Simulation summary

- AuIn2Sn2Sb [R-3m, rhombohedral], neutral point defect Sn_i, 24-atom supercell: HSE06 hybrid DFT (remark: doubtful: the cells may differ in a second way, such as a distortion that only some of them made, so their differences needn't come from the stated change) electronic density of states near the Fermi level (within about 0.4 eV) 0.373 states/eV per atom
- Ca3Sc3ZnS8 [R-3m, rhombohedral], neutral point defect S_i, 60-atom supercell: r2SCAN meta-GGA electronic density of states near the Fermi level (within about 0.4 eV) 0.250 states/eV per atom
- SrLaIr4Ge4 [P4/mmm, tetragonal]: SG4 electronic density of states near the Fermi level (within about 0.4 eV) 0.381 states/eV per atom
- Ti2RhC [R-3m, rhombohedral], point defect B_C, substitution level 1/7: DFT (PBEsol) electronic density of states near the Fermi level (within about 0.4 eV) 0.682 states/eV per atom